Simulation summary

We ran rev-vdW-DF2 on the reaction BH* → B* + H* on Ru(0001) (remark: not checked against measurements) and found that its surface reaction energy ΔE, each adsorbate in its own cell is -0.09 eV.
When the reaction pyridine → C5H4N* + H* (by C-H scission) on bare Mo(110) (1.12 nm² cell) is calculated with optB88-vdW//r2SCAN+rVV10 (remark: not checked against measurements), the ΔEr for forming the adsorbed products from the non-interacting reactants is -2.74 eV.